Simulation summary

- C12H24CaCl2N6O7 [C2, No. 5]: r2SCAN+rVV10 gap slope with pressure -55.9 meV/GPa, computed gap slope with log volume 0.98 eV, computed least direct gap slope with log volume 0.53 eV, hydrostatic bulk modulus 17.4 GPa